According to r²SCAN, MnInHfS3 (Cmcm) has a density of states at the Fermi level of 0.29 per eV per atom.
According to r²SCAN, Ba3Sr2Ca2In4 (P-3m1) has a density of states at the Fermi level of 0.39 per eV per atom.
At the r²SCAN level, tetragonal Pt9InSn2 (P4/mmm, no. 123) shows a density of states at the Fermi level of 0.42 per eV per atom.
At the r²SCAN level, tetragonal La2Co3NiAs4 (P-4m2, no. 115) shows a density of states at the Fermi level of 0.44 per eV per atom.